First-principles data

r²SCAN+rVV10 predicts that hexagonal Ba2IN (P6_3/mmc) has a largest Brillouin scattering figure of merit n⁷p²/ρv of 583.4 10⁻⁹ m² s/kg, a pressure dependence of the mean index of refraction d⟨n⟩/dP of 19.37 10⁻³ per GPa, a highest photoelastic stress coefficient of 56.3 per TPa and a maximum acousto-optic figure of merit M2 for longitudinal waves of 31.34 10⁻¹⁵ s³/kg. r²SCAN+rVV10 gives tetragonal potassium tetraiodopalladate (P4/mmm) a largest Brillouin scattering figure of merit n⁷p²/ρv of 2473.4 10⁻⁹ m² s/kg, a pressure dependence of the mean index of refraction d⟨n⟩/dP of 74.55 10⁻³ per GPa, a highest photoelastic stress coefficient of 67.8 per TPa and a maximum acousto-optic figure of merit M2 for longitudinal waves of 242.9 10⁻¹⁵ s³/kg. r²SCAN+rVV10 gives tetragonal potassium tetrafluoroaurate (I4/mcm) a largest Brillouin scattering figure of merit n⁷p²/ρv of 161 10⁻⁹ m² s/kg, a pressure dependence of the mean index of refraction d⟨n⟩/dP of 13.63 10⁻³ per GPa, a highest photoelastic stress coefficient of 25.5 per TPa and a maximum acousto-optic figure of merit M2 for longitudinal waves of 14.29 10⁻¹⁵ s³/kg. r²SCAN+rVV10 predicts that rhombohedral Ba2FN (R-3m) has a largest Brillouin scattering figure of merit n⁷p²/ρv of 944 10⁻⁹ m² s/kg, a pressure dependence of the mean index of refraction d⟨n⟩/dP of 10.08 10⁻³ per GPa, a highest photoelastic stress coefficient of 34.46 per TPa and a maximum acousto-optic figure of merit M2 for longitudinal waves of 36.63 10⁻¹⁵ s³/kg. r²SCAN+rVV10 gives orthorhombic Cs2F4OTi (Pna2_1) a largest Brillouin scattering figure of merit n⁷p²/ρv of 121.3 10⁻⁹ m² s/kg, a pressure dependence of the mean index of refraction d⟨n⟩/dP of 16.89 10⁻³ per GPa, a highest photoelastic stress coefficient of 3.4 per TPa and a maximum acousto-optic figure of merit M2 for longitudinal waves of 8.78 10⁻¹⁵ s³/kg. r²SCAN+rVV10 gives monoclinic ordered CsI2.5Br0.5 (P2_1/m) a largest Brillouin scattering figure of merit n⁷p²/ρv of 4124 10⁻⁹ m² s/kg, a pressure dependence of the mean index of refraction d⟨n⟩/dP of 103.96 10⁻³ per GPa, a highest photoelastic stress coefficient of 141.22 per TPa and a maximum acousto-optic figure of merit M2 for longitudinal waves of 512.21 10⁻¹⁵ s³/kg. r²SCAN+rVV10 predicts that orthorhombic AgCl5Li2Na2 (Immm) has a largest Brillouin scattering figure of merit n⁷p²/ρv of 153.8 10⁻⁹ m² s/kg, a pressure dependence of the mean index of refraction d⟨n⟩/dP of 11.22 10⁻³ per GPa, a highest photoelastic stress coefficient of 6.3 per TPa and a maximum acousto-optic figure of merit M2 for longitudinal waves of 4.83 10⁻¹⁵ s³/kg. r²SCAN+rVV10 predicts that orthorhombic Br4Ga2Pb (Cmmm) has a largest Brillouin scattering figure of merit n⁷p²/ρv of 6269.6 10⁻⁹ m² s/kg, a pressure dependence of the mean index of refraction d⟨n⟩/dP of 138.44 10⁻³ per GPa, a highest photoelastic stress coefficient of 128.92 per TPa and a maximum acousto-optic figure of merit M2 for longitudinal waves of 638.2 10⁻¹⁵ s³/kg. r²SCAN+rVV10 gives Na2HgO2 (I4/mmm) a largest Brillouin scattering figure of merit n⁷p²/ρv of 264 10⁻⁹ m² s/kg, a pressure dependence of the mean index of refraction d⟨n⟩/dP of 10.38 10⁻³ per GPa, a highest photoelastic stress coefficient of 12.44 per TPa and a maximum acousto-optic figure of merit M2 for longitudinal waves of 14.43 10⁻¹⁵ s³/kg. r²SCAN+rVV10 gives maricite-type AgMgO4V a largest Brillouin scattering figure of merit n⁷p²/ρv of 424.2 10⁻⁹ m² s/kg, a pressure dependence of the mean index of refraction d⟨n⟩/dP of 6.22 10⁻³ per GPa, a highest photoelastic stress coefficient of 8.95 per TPa and a maximum acousto-optic figure of merit M2 for longitudinal waves of 5.40 10⁻¹⁵ s³/kg. r²SCAN+rVV10 predicts that cubic Br6CdTl4 (Im-3m) has a largest Brillouin scattering figure of merit n⁷p²/ρv of 623 10⁻⁹ m² s/kg, a pressure dependence of the mean index of refraction d⟨n⟩/dP of 65.65 10⁻³ per GPa, a highest photoelastic stress coefficient of 22.28 per TPa and a maximum acousto-optic figure of merit M2 for longitudinal waves of 115.63 10⁻¹⁵ s³/kg. r²SCAN+rVV10 gives monoclinic Cl6GePb2 (P2_1/c) a largest Brillouin scattering figure of merit n⁷p²/ρv of 1599 10⁻⁹ m² s/kg, a pressure dependence of the mean index of refraction d⟨n⟩/dP of 64.39 10⁻³ per GPa, a highest photoelastic stress coefficient of 80.17 per TPa and a maximum acousto-optic figure of merit M2 for longitudinal waves of 258.27 10⁻¹⁵ s³/kg.